Task: estimate the PET-MAD-S 1.6 (machine-learned potential) result for ordered Ge0.25Si0.75C (space group P3m1).
Answer: average volume per atom 10.8 Å^3/atom

Task: estimate the DFT (PBEsol) result for Zn2Co3O8 (space group P63mc) (+0.5% (0001) biaxial strain).
Answer: average volume per atom 9.7 Å^3/atom

Task: estimate the SevenNet-l3i5 (machine-learned potential) result for Ca2BaPAs (space group P4mm) (+0.8% (100) biaxial strain).
Answer: average volume per atom 37.6 Å^3/atom

Task: estimate the DFT (PBE) result for NiPd3Ge2Si2 (space group Pm) (+1% (001) biaxial strain).
Answer: average volume per atom 15.5 Å^3/atom